DFT results

Q: What does hybrid DFT (HSE06) give for Ta incorporated on the Ti sublattice (Ta(Ti)) (site 2 of 2) in TiSi3C4 (P3m1) (25% Ta-doped) (remark: doubtful)?
A: The total magnetic moment per cell is 0.250 Bohr magnetons and the largest on-site spin moment is 0.042 Bohr magnetons.

Q: What does DFT-PBEsol give for a neutral S vacancy (site 1 of 4) in KCr5S8 (C2/m) (28-atom cell) (remark: not the ground state)?
A: The total magnetic moment per cell is 30 Bohr magnetons and the largest on-site spin moment is 2.788 Bohr magnetons.

Task: estimate the DFT (r2SCAN) result for Zr substituting for Zn in Cu2ZnGeTe4 (I-4) (1 in 4) (remark: doubtful: the moment doesn't fit the electron count, so bands are partly filled on this k-mesh).
Answer: total magnetic moment per cell 0.506 Bohr magnetons and largest on-site spin moment 0.294 Bohr magnetons

Q: What does optB88-vdW give for Br substituting for O in O1-NiO2 (P-3m1) (5.56% Br)?
A: The total magnetic moment per cell is 1 Bohr magnetons and the largest on-site spin moment is 0.185 Bohr magnetons.